DFT results

With r2SCAN, we obtain for potassium-site cesium in K2LiNiF6 (space group No. 225) (1 out of 6) (remark: doubtful: the cell isn't fully relaxed) a substitution energy E_sub of 0.42 eV. With HSE06, we obtain for Pd substituting for Ni (4-fold site) in Ca2Ni3GaSi4 (space group C222) (1 in 9) a substitution energy E_sub of -0.87 eV.